When a (110) film of TiZn (about 9 Å thick, with Al for the outermost Zn) is calculated with DFT (PBE), the WF is 4.58 eV.
We ran DFT (r2SCAN) on HgSb2O6 in P-31m and found that its theoretical energy band gap is 1.12 eV.
When the (001) surface of HfSe₂ (hafnium diselenide) in P2₁/c, No. 14 (film thickness 16.2 Å) is calculated with DFT (PBEsol), the surface formation energy is 0.72 J m-2.
We ran MS2 on the (10-10) surface of hexagonal close-packed aluminum (film thickness 19.7 Å) (remark: doubtful: it includes the strain energy of another functional's geometry) and found that its surface formation energy is 0.96 J m-2. In experiments on Al (Fm-3m), the mean surface energy is 0.98 J/m².
We ran r2SCAN+rVV10 on SnZrO₄ in P2₁/c, No. 14 and found that its polycrystalline shear modulus in the Voigt-Reuss-Hill approximation is 107.4 GPa, its isotropic Young's modulus in the Voigt–Reuss–Hill (VRH) scheme is 280.7 GPa, its Poisson's ratio (Voigt–Reuss–Hill average) is 0.306, its polycrystalline longitudinal elastic wave velocity vl is 7.602 km s⁻¹, its aggregate shear-wave velocity VS is 4.015 km s⁻¹ and its Debye temperature derived from elastic moduli is 594.2 K.
When geikielite (magnesium titanate) is calculated with PBE0, the theoretical lowest direct band-gap energy E_dir is 6.029 eV. Experiment gives MgTiO3 (R-3) a band gap of 3.7 eV (geikielite).
When the Sb_Si defect (next to 2 Mo, 6 Si, 3 Ti and 1 W) in ordered TiW₀.₅Mo₀.₅Si₂ in Pmm2, No. 25 (12.5% Sb substitution) is calculated with LAK, the density of states within about 0.4 eV of the Fermi energy is 0.463 states/eV per atom.
When the (001) surface of Si (silicon) in C2/m, No. 12 (H-passivated thin film, t = 14.1 Å) is calculated with DFT (PBEsol), the ionization potential is 4.75 eV.
When the neutral V_Ta defect (next to 4 Mo, 8 Ta and 2 W) in Mo₂WTa₃ in Amm2, No. 38 (pure-element reservoirs, 24-atom supercell) is calculated with DFT (PBEsol), the defect formation energy is 3.60 eV.
When the F_O defect (next to 4 Be) in CuBe₃O₄ in Amm2, No. 38 (site fraction 1/16) is calculated with DFT (PBE) (remark: doubtful), the density of states within about 0.4 eV of the Fermi energy is 0.228 states/eV per atom and the spin polarization P close to the Fermi level is -59.24 %.
When Cs2KScH6 in Fm-3m is calculated with revTPSS, the direction-averaged hole mass mh (harmonic mean) is 1.242 mₑ.
We ran PBE+D3(BJ) on Mo₂WNbO₈ in P1, No. 1 and found that its density of states within about 0.4 eV of the Fermi energy is 0.129 states/eV per atom and its mixing enthalpy with respect to Cm WMoO₄ and Cm NbMoO₄ is -15.33 meV per atom.
We ran vdW-DF-cx on NbVO₄ in Imm2, No. 44 (remark: doubtful: it includes the strain energy of another functional's geometry) and found that its ΔEf is -2.52 eV atom⁻¹.
We ran DFT (LDA) on a 2D slab of Sb₂OS₂ (antimony oxysulfide) in P4/nmm, No. 129 (1-layer) and found that its electron affinity is 4.47 eV.
When the (010) surface of Sn₄Cu in Ccce, No. 68 (film thickness 12.1 Å) is calculated with PBE+D3(BJ) (remark: doubtful: it includes the strain energy of another functional's geometry), the surface formation energy is 0.58 J m-2.
When the (010) surface of NiFeB in Ima2, No. 46 (film thickness 5.0 Å) is calculated with DFT (PBEsol), the WF is 4.08 eV.
We ran PBEsol+SOC on the (100) surface of IrLaSi₃ in I4mm, No. 107 (film thickness 4.3 Å) and found that its WF is 4.16 eV.
When the Nb_Hf defect in a sheet of ordered Sn₀.₅Ge₀.₅HfO₃ (site fraction 1/6) is calculated with optB88-vdW, the total spin moment per cell is 1 Bohr magnetons and the largest single-site spin moment (m_max) is 0.585 Bohr magnetons.
When the In_Ge defect in ordered Sn₀.₂₅Ge₀.₂₅Si₀.₅O₂ in Cmmm, No. 65 (site fraction 1/4) is calculated with DFT (PBEsol), the a-axis lattice constant is 6.199 Å, the lattice parameter b is 6.367 Å, the lattice constant c is 5.791 Å, the mean distance between the dopant and its 6 nearest neighbours is 2.083 Å and the relative change in volume per atom is 2.603 %.
When the (11-20) surface of FeCo in P-6m2, No. 187 (film thickness 5.0 Å) is calculated with DFT (PBE), the density of states within about 0.2 eV of the Fermi energy is 1.081 states/eV per atom and the largest single-site spin moment (m_max) is 2.872 Bohr magnetons.
We ran DFT (PBEsol) on ZrGeO4 in F222 (remark: doubtful) and found that its direction-averaged hole mass mh (harmonic mean) is 5.455 mₑ.
When the (11-20) surface of wurtzite indium nitride (film thickness 3.5 Å) is calculated with vdW-DF-cx, the electron affinity is 4.15 eV. Measurements on InN (P63mc) find an electron affinity of 5.8 eV (approximate value).
When CrTi₂N₃ in Immm, No. 71 is calculated with DFT (PBEsol), the a-axis lattice constant is 2.953 Å, the lattice parameter b is 4.170 Å, the lattice constant c is 8.768 Å, the density is 5.836 g cm⁻³, the mean nearest-neighbor separation is 2.055 Å and the minimum atomic pair distance r_min is 2.049 Å.
We ran PBE+D3(BJ) on the (010) surface of GaAlS3 in Cm (7.2 Å film) and found that its electron affinity is 3.99 eV.
We ran PBE0@PBE on ordered RbCl₀.₅Br₀.₅ in P4/mmm, No. 123 and found that its theoretical energy band gap is 5.99 eV.
When Pb substituting for Ba in Ba2TiMnO6 in Fm-3m (1 in 8) is calculated with PBEsol+U (remark: not the ground state), the total spin moment per cell is 12 Bohr magnetons and the largest single-site spin moment (m_max) is 2.633 Bohr magnetons.
When the (110) surface of B20 AlPt in P2₁3, No. 198 (film thickness 10.4 Å) is calculated with DFT (PBE), the surface formation energy is 1.70 J m-2.
When the (100) surface of ordered MgSn₀.₅Si₀.₅N₂ in I-4, No. 82 (film thickness 4.7 Å) is calculated with optB88-vdW, the ionization potential is 4.45 eV.
We ran r2SCAN+D3(BJ) on the Si_Ga defect in Al₂GaN₃ in P6₃mc, No. 186 (25% Si substitution) (remark: doubtful) and found that its total spin moment per cell is 0.333 Bohr magnetons and its largest single-site spin moment (m_max) is 0.097 Bohr magnetons.
We ran DFT (PBE) on the (110) surface of Nb in Im-3m (9.4 Å film) and found that its density of states within about 0.2 eV of the Fermi energy is 1.351 states/eV per atom.
We ran MACE-MPA-0 (machine-learned potential) on GaBAl₄N₆ in Cm, No. 8 (remark: doubtful: the cell and its end members may not have kept one structure) and found that its mixing enthalpy with respect to Cm GaAl₂N₃ and Cm BAl₂N₃ is 58.70 meV per atom.
When the (010) surface of orthorhombic PtSi in Pnma (5.4 Å film) is calculated with DFT (PBE), the WF is 4.79 eV. Experimentally, PtSi (Pnma) has a work function of 5.4 eV (300 K).